{"compound": "4H-SiC", "space_group": "P63mc", "system": "Ge on C's site, 4H polytype, hexagonal (h) C site, charge +1, 1 unpaired electron, no free-carrier scattering, 1e20 defects/cm³, averaged over directions", "method": "r2SCAN + T-matrix and Boltzmann transport", "remark": "this method missed its lab check on dopants that give free carriers; the defect's scattering is probably a little low; leaves out scattering by the defect's spin or reorientation; rough, as its electronic state depends on the k-points", "reduction of the lattice thermal conductivity at 300 K [%]": 65, "added thermal resistivity at 300 K [m K/kW]": 4.4}